Simulation summary

* Rh (Fm$\bar{3}$m, no. 225), (111) cleavage with Li replacing Rh atoms at the fracture plane, Γ_Li = 4.0 nm⁻² (1 per 4 primitive 2D cells), cell charge q = 0, cleavage between atomic planes spaced by 2.19 Å, pre-cleavage state with Li in the host: r2SCAN meta-GGA partial charge on lithium from Bader analysis 0.85 e, nearest Li–Rh separation 2.677 Å, out-of-plane expansion at the sheet -0.02 Å
* added Li atom in a-Al$_2$O$_3$, defect charge +1, ensemble average over cells: r2SCAN meta-GGA (remark: a learned potential made the glass) Q$_{Bader}$(Li) at the saddle point of the migration path 0.88 e, M$_{tot}$ (migration transition state) 0 Bohr magnetons, d$_{min}$(Li–X), X = any atom, migration saddle point 1.75 Å, deformation energy of the glass at the diffusion transition state 1.27 eV
* single Li atom on freestanding 1T-TiS$_2$ monolayer with one S vacancy in the top S layer, adsorption geometry, approach from the underside: r2SCAN+rVV10 Bader partial charge of lithium 0.91 e, site-projected moment of Li (Hirshfeld scheme) 0.00 Bohr magnetons, total magnetic moment 3 Bohr magnetons, minimum Li–S separation 2.37 Å
* added Li atom in a-Si$_2$N$_2$O, defect charge 0, ensemble average over cells: r2SCAN meta-GGA (remark: a learned potential made the glass; charge or spin leaves the guest in some cells) Q$_{Bader}$(Li) at the saddle point of the migration path 0.90 e, M$_{tot}$ (migration transition state) 1 Bohr magnetons, d$_{min}$(Li–X), X = any atom, migration saddle point 1.79 Å, deformation energy of the glass at the diffusion transition state 2.54 eV
* Li adatom on free-standing graphene with a divacancy having 4 edge C atoms substituted by O, adsorbed state, relaxed: r2SCAN+rVV10 Bader partial charge of lithium 0.91 e, minimum Li–O separation 1.89 Å
* one Li atom on a free-standing 1H-WSe$_2$ sheet with an O impurity on one Se site of the upper surface, adsorption geometry, approach from the underside: r2SCAN+rVV10 Bader partial charge of lithium 0.90 e, minimum Li–Se separation 2.47 Å
* one Li atom on defect-free freestanding single-layer 1H-MoSe$_2$, adsorbed state, relaxed: r2SCAN+rVV10 Bader partial charge of lithium 0.90 e, minimum Li–Se separation 2.48 Å
* an extra Li atom in borophosphosilicate glass with three B and two P to 14 Si, charge +1, mean over cells: r2SCAN meta-GGA (remark: the glass is a bond-switching model) Bader charge of Li at the start of migration 0.93 e, total spin moment at the initial state (IS) of the hop 0 Bohr magnetons, minimum Li–neighbour separation at the beginning of the migration path 1.86 Å, strain energy of the glass in the initial state of migration 0.45 eV
* one Li atom on a free-standing 1H-WS$_2$ sheet with an O impurity on one S site of the upper surface, adsorption geometry, approach from the underside: r2SCAN+rVV10 Bader partial charge of lithium 0.91 e, minimum Li–S separation 2.38 Å, minimum Li–W separation 3.04 Å
* Mo1 Si2 (I4/mmm, no. 139), Li diffusion by exchange with a vacancy, substitutional on the Si site, paired with V_Si: r2SCAN meta-GGA Bader charge on Li at the saddle point 0.82 e, Li magnetic moment at the saddle point 0.0 Bohr magnetons, relaxation volume at the saddle point 0.9 Å³, shortest Li-Si interatomic distance at the saddle point 2.38 Å, shortest Li-Mo interatomic distance at the saddle point 2.62 Å
* As1 Ga1, Li$_\text{i}$, charge +1, atom: Li with 4 As at 2.50 Å and 6 Ga at 2.89 Å, part of the defect: r2SCAN meta-GGA ground-state Bader charge of Li 0.84 e
* N1 Ti1 (Fm$\bar{3}$m, no. 225), Li diffusion by exchange with a vacancy, substitutional on the Ti site, paired with V_Ti: r2SCAN meta-GGA Bader charge on Li at the saddle point 0.87 e, Li magnetic moment at the saddle point 0.0 Bohr magnetons, relaxation volume at the saddle point 0.5 Å³, shortest Li-N interatomic distance at the saddle point 1.94 Å, shortest Li-Ti interatomic distance at the saddle point 2.41 Å